Simulation summary

Calculations on a surface Al atom (bonded to F and 4 O, and to F of the adsorbate; 3.5 Å below the adsorbate-free surface's top heavy atom) beside reacted NF3 (split into NO (with O from the slab, with no bond to the surface) and 3 × F (on Al)) on amorphous Al2O3 surface at a coverage of 7.2 F atoms per nm² (adsorbed at an areal density of 0.90/nm²) with r²SCAN ΔSCF on r²SCAN+rVV10 geometries (remark: its lab check passed, but had no case like this; one small patch, and a learned potential made the glass; the surface is metastable, as it has a lower form; other products may be lower) yield an Al 2p3/2 CLS relative to the substrate component of 0.50 eV, an Al 2p3/2 XPS shift due to initial-state effects, measured from the substrate's own peak of 0.40 eV and a final-state term of ΔEB(Al 2p3/2) relative to the substrate peak of 0.10 eV.
Calculations on a surface Al atom (bonded to 6 Ni and 3 Al, and to O and C of the adsorbate; 0.1 Å above the adsorbate-free surface's top heavy atom; one of 2 alike) beside intact adsorbed Mo(CO)6 on bare NiAl(110) (coverage 1.08 per nm²) with PBEsol ΔSCF on r²SCAN+rVV10 geometries (remark: its lab check passed, but had no case like this; at best metastable, as a reacted form is lower) yield an Al 2p3/2 CLS relative to the substrate component of 0.54 eV.